| Compound | Symmetry | System | expt. | Functional | Remark | Surface energy per unit area [J m-2] |
|---|---|---|---|---|---|---|
| V$_3$S$_4$ | C2/m | (010)-oriented surface, 7.9 Å thin film | - | SOGGA | not the ground state; doubtful: it includes the strain energy of another functional's geometry | 1.32 |
| Ti2Nb2C3 | C2/m | (001) surface, 10.5 Å film | - | HSE06 | doubtful: it includes the strain energy of another functional's geometry | 2.67 |
| SrPd2Bi | Pna21 | (100) surface, 11.6 Å film | - | PET-OMAD-S (machine-learned potential) | - | 0.67 |
| TaPd2 | Immm | (100) surface, 7.1 Å film | - | r2SCAN | - | 2.36 |
| SrMgPd$_2$Ga | I-4m2 | (100)-oriented surface, 6.3 Å thin film | - | LDA | doubtful: it includes the strain energy of another functional's geometry | 1.09 |
| Y$_3$RhGa$_3$Sn$_2$ | P-62m | (10-10)-oriented surface, 6.2 Å thin film | - | LDA | doubtful: it includes the strain energy of another functional's geometry | 1.19 |
| O′3-type Na$_3$SbCo$_2$O$_6$ | - | (010)-oriented surface, 4.5 Å thin film | - | HISS | doubtful: it includes the strain energy of another functional's geometry | 1.09 |
| Ru$_5$Rh | Cm | (010)-oriented surface, 4.0 Å thin film | - | r2SCAN | - | 3.24 |
| La2Sb | P4/nmm | (101) surface, 8.2 Å film | - | HSE06 | doubtful: it includes the strain energy of another functional's geometry | 0.94 |
| MgIn$_6$Sn$_2$ | P-3m1 | (11-20)-oriented surface, 5.2 Å thin film | - | r2SCAN | - | 0.39 |
| Sc$_2$Te$_3$ | P2$_1$/m | (010)-oriented surface, 8.1 Å thin film | - | WC | doubtful: it includes the strain energy of another functional's geometry | 0.61 |
| UNiSb$_2$ | P4/nmm | (100)-oriented surface, 8.6 Å thin film | - | PBEsol+SOC | doubtful: the cells may be in different spin or electronic states, so their differences needn't come from the stated change | 1.21 |
| PtCuAl$_4$ | C2/m | (100)-oriented surface, 20.2 Å thin film | - | PBEsol | - | 1.38 |
| WCo$_2$Pt | I-4m2 | (100)-oriented surface, 5.5 Å thin film | - | LDA | doubtful: it includes the strain energy of another functional's geometry | 3.57 |
| PbSnPo$_2$ | R-3m | (11-20)-oriented surface, 9.2 Å thin film | - | optB86b-vdW | doubtful: it includes the strain energy of another functional's geometry | 0.39 |
| ZrNi$_5$B$_2$ | Immm | (100)-oriented surface, 6.7 Å thin film | - | HSE03 | doubtful: it includes the strain energy of another functional's geometry | 2.43 |
| Ba$_3$MnN$_3$ | P6$_3$/m | (0001)-oriented surface, 10.9 Å thin film | - | HSE06 | doubtful: it includes the strain energy of another functional's geometry | 0.38 |
| Ti$_3$SnC | P4/mbm | (100)-oriented surface, 11.8 Å thin film | - | OFR2 | doubtful: it includes the strain energy of another functional's geometry | 2.10 |
| V$_2$Pt$_3$ | I4/mmm | (110)-oriented surface, 5.7 Å thin film | - | MACE-MPA-0 (machine-learned potential) | - | 2.27 |
| SnSeTe | Pnma | (010)-oriented surface, 8.1 Å thin film | - | HSE06 | doubtful: it includes the strain energy of another functional's geometry | 0.16 |
| HgS | P42/mnm | (100) surface, 14.3 Å film | - | LDA | doubtful: it includes the strain energy of another functional's geometry | 0.22 |
| EuCl$_2$ | Pnma | (010)-oriented surface, 6.6 Å thin film | - | vdW-DF2 | doubtful: it includes the strain energy of another functional's geometry | 0.32 |
| LaIr$_2$Al$_3$ | Cmcm | (110)-oriented surface, 12.3 Å thin film | - | PET-OMat-S (machine-learned potential) | - | 1.33 |
| TiIr$_2$In | P4/mmm | (110)-oriented surface, 6.3 Å thin film | - | r²SCAN+rVV10 | - | 2.28 |
| Na4AgCl5 | R-3m | (11-20) surface, 5.9 Å film | - | BLYP | doubtful: it includes the strain energy of another functional's geometry | 0.28 |
| RuNiSi | Pnma | (100)-oriented surface, 8.2 Å thin film | - | PBEsol | - | 2.86 |
| CrFe$_5$Ni$_6$ | C2/m | (100)-oriented surface, 18.2 Å thin film | - | PET-OMat-S (machine-learned potential) | - | 2.15 |
| ZnSe | R3m | (11-20)-oriented surface, 9.9 Å thin film | ZnSe (F-43m): surface energy 0.6 J/m² ((110) face, fracture energy, fracture experiments) | mBEEF | doubtful: it includes the strain energy of another functional's geometry | 0.32 |
| SrPdCuGe2(100) surface | I-4m2 | 6.5 Å film | - | r2SCAN | - | 1.05 |
| La$_3$CrAl$_3$Ge$_2$ | P-62m | (10-10)-oriented surface, 18.6 Å thin film | - | rMS-RPBEl | doubtful: it includes the strain energy of another functional's geometry | 1.01 |
| Zn$_2$Sn$_2$GeO$_8$ | C2/m | (100)-oriented surface, 15.6 Å thin film | - | r2SCAN | doubtful: it includes the strain energy of another functional's geometry | 0.36 |
| NaO$_4$I | C2/c | (001)-oriented surface, 8.8 Å thin film | - | PBEsol | - | 0.19 |